Formula & System & Theory & Shortest Ir-Ir bond length in the cluster [Å] & Shortest interatomic distance to O in the surface [Å] & Σq_Bader over the cluster atoms [e] & net Hirshfeld spin moment of the cluster [μ_B] & Metal–support adhesion energy of the whole cluster, with the free cluster held in its adsorbed shape (positive if bound) [eV] \\
\hline
Ir_2/m-WO$_3$(001) (clean surface) & most stable isomer not lying flat on the surface & r2SCAN+rVV10 & 2.28 & 1.87 & 1.14 & 1.8 & 3.81 \\